According to HSE06 at r2SCAN's lattice, N_{O}-H_{i} in monoclinic hafnium dioxide (charge 0, at a 3-fold site of O, C1 symmetry, local vibrational mode: the highest of 2, mainly a stretch of N-H) has a harm. freq. of 3421 cm^-1.
According to GGA-PBEsol, the band of the bend of GeH bonded to Ge and two Si (2 modes per cell) at the reacting site after the step PH3(g) → PH2* + H* (at the two atoms of one dimer (bare Ge and bare Ge)) on adsorbate-free Si(001)-(2x1) (2.4 nm² cell) (remark: the product may have lower forms) has an intensity-weighted mean harmonic frequency of 542 cm^-1.
At the GGA-PBEsol level, the band of the umbrella of SiH3 bonded to O (one mode per cell) at the reacting site before the step O-SiH3* + H2O → O-SiH2(OH)* + H2 (earlier: SiH3(NiPr2) binds at O-H and loses NiPr2 as HNiPr2) on α-cristobalite SiO2(101) with 4.9 single silanols per nm² (1.6 nm² cell) (remark: such values missed their lab check in r2SCAN+rVV10) shows a harm. freq. of 949 cm^-1.
According to r2SCAN meta-GGA, Sn_{Ga}-H_{i} in monoclinic gallia (charge 0, at a 6-fold site of Ga, Cs symmetry, local vibrational mode: the 2nd highest of 3) has a harm. freq. of 1530 cm^-1 and a wavenumber ν̃ in the harmonic approximation for ²H on the defect's H site of 1100 cm^-1.
According to PBEsol at r2SCAN's lattice, Al_{Si}-C_{i} in 4H-carborundum (4H polytype, charge -1, Cs symmetry, local vibrational mode: the highest of 2, mainly a stretch of C-C) has a harm. freq. of 1527 cm^-1.
According to HSE06 at r2SCAN's lattice, N on O's site in HfSiO4 (space group I41/amd) (charge -1, Cs symmetry, local vibrational mode: the highest of 2, mainly a stretch of Si-N) (remark: its lab check passed, but had no case like this; may lie within the host's longitudinal optical band) has a harm. freq. of 1140 cm^-1.
According to r2SCAN meta-GGA, H_{i}-O_{i} in c-indium sesquioxide (charge +1, C1 symmetry, local vibrational mode: the highest of 4, mainly a stretch of O-H) (remark: rough, as the stretch pulls hard on its neighbours) has a harm. freq. of 2618 cm^-1, a vibrational wavenumber in the harmonic approximation using a cell with 80 sites and a single k point of 2636 cm^-1, a wavenumber ν̃ in the harmonic approximation for ²H on the defect's H site of 1919 cm^-1 and a harmonic vibrational frequency with ¹⁸O substituted for ¹⁶O at an O site 1.02 Å from the defect H atom of 2607 cm^-1.
At the HSE06 at r2SCAN's lattice level, C_{Si}-Hf_{Si} in β-trisilicon tetranitride (charge -2, C1 symmetry, local vibrational mode: the highest of 2, mainly a stretch of N-C) shows a harm. freq. of 1521 cm^-1.
At the r2SCAN+rVV10 level, the band of the symmetric Mo-O stretch of O bonded to Mo and Ru (one mode per cell) at the reacting site after the step MoO2Cl2 → MoO2Cl* + Cl* on bare Ru(0001) surface (1.0 nm² cell) (remark: such values missed their lab check in r2SCAN+rVV10; the product may have lower forms) shows a harm. freq. of 788 cm^-1.
According to RPBE at r2SCAN's lattice, interstitial C in wurtzite AlN (space group P63mc) (charge -2, Cs symmetry, local vibrational mode: the 2nd highest of 2) (remark: may lie within the host's longitudinal optical band) has a harm. freq. of 898 cm^-1.
At the r2SCAN meta-GGA level, Al_{Zr}-H_{i} in hafnium zirconate (HfZrO4) (space group Pc) (polar orthorhombic phase, Hf and Zr in alternate (001) planes, charge 0, C1 symmetry, local vibrational mode: the highest of 2 found about its light atoms, mainly a stretch of O-H) (remark: further local modes may be missing; rough, as the stretch pulls hard on its neighbours) shows a harm. freq. of 3469 cm^-1, a wavenumber ν̃ in the harmonic approximation for ²H on the defect's H site of 2522 cm^-1 and a harmonic vibrational frequency with ¹⁸O substituted for ¹⁶O at an O site 0.98 Å from the defect H atom of 3459 cm^-1.
According to r2SCAN+rVV10, a gain peak (mostly the rock of CH3 bonded to N; the lower in wavenumber of 2 such) in the infrared difference spectrum (after less before, reacting groups only, field normal to the surface, 20 cm-1 line width) of the step SiMe3(NMe2) → SiMe3* + NMe2* on clean (0001) face of α-phase Al2O3 (1.4 nm² cell) (remark: such values missed their lab check in r2SCAN+rVV10; the product may have lower forms) has a harm. freq. of 1156 cm^-1.